Simulation summary

| Compound | Space group | Theory | Remark | top zone-centre optical mode [cm^-1] |
|---|---|---|---|---|
| SrZn2N2 | #164 | r2SCAN meta-GGA | without LO-TO splitting | 472 |